Calculated properties

r2SCAN+D4 predicts that orthorhombic LiBiSeBr₂ (Cmcm) has a theoretical density of 5.88 g/cm³ and a decomposition energy ΔEd (compound minus competing phases) of 51 meV/atom.

DFT (r2SCAN) gives trigonal BaZn₂V₂O₈ (P3̄) a theoretical density of 3.80 g/cm³, a decomposition energy ΔEd (compound minus competing phases) of 1 meV/atom and an E_coh per atom of 5.34 eV/atom.

DFT (PBEsol) gives orthorhombic Hf₂BeSi (Amm2) a theoretical density of 10.24 g/cm³ and an electronic DOS g(EF) of 0.52 per eV per atom.

DFT (r2SCAN) gives tetragonal K₂AcNb₂O₇ (I4/mmm) a theoretical density of 5.65 g/cm³, a decomposition energy ΔEd (compound minus competing phases) of -42 meV/atom, an E_coh per atom of 6.12 eV/atom and an electronic DOS g(EF) of 0.09 per eV per atom.